{"formula": "SiH2Cl adsorbed on a silicon-terminated C54 TiSi2(111) surface already carrying 4.4 CH3CH(CH3)O per square nanometer", "case": "1.36 nm² surface supercell", "xc": "r2SCAN+rVV10//rev-vdW-DF2", "remark": "the same calculation in rev-vdW-DF2 missed its lab check on clean surfaces; the surface itself rearranges; the layer rearranges into a higher form than its reference, and a lower one may exist; the layer has a lower arrangement that the search missed; the search may have missed a lower arrangement of the layer", "reaction energy to form it from the gases SiH4, HCl and H2 [eV]": -0.30, "shift in adsorption energy vs. the clean surface (positive if weaker) [eV]": 1.04}